Calculated properties

Task: estimate the r2SCAN result for a neutral Co-site vacancy (VCo) in TiCo₄Pt [F4̄3m] (24-atom cell) (remark: doubtful).
Answer: average outward displacement of the defect's nearest neighbors -0.108 Å and maximum host-atom displacement Δr_max 0.124 Å